{"formula": "Zn2BaSi2O7", "sg": "Cmcm, #63", "case": "+4.5% shear strain between [100] and [001]", "xc": "r²SCAN", "theoretical band gap [eV]": 4.00}